First-principles data

FeI4 (Cmmm) | HSE | DOS within ~0.4 eV of E_F 0.738 states/eV per atom | largest local spin magnetic moment μ_spin 3.234 μ_B
Pt3ZrS5Te3 (P3m1) | LDA | DOS within ~0.4 eV of E_F 0.313 states/eV per atom